At the rev-vdW-DF2//r²SCAN+rVV10 level, the reaction H2(g) + CH3* → H* + CH4(g) (exchange with a surface group; the molecule's H atom bonds to the surface group's C atom, and the rest of the molecule stays on the surface) at a surface Ga atom on otherwise clean GaAs(001)-c(4×4)α (a neighbouring As bears H, the dimer is the middle one of its block, 1.28 nm² cell) (remark: not checked against measurements) shows a forward reaction barrier from the adsorbed state of 1.87 eV, a ΔETS with reactants at infinite separation as reference of 1.82 eV and a reverse barrier from the adsorbed products of 2.22 eV.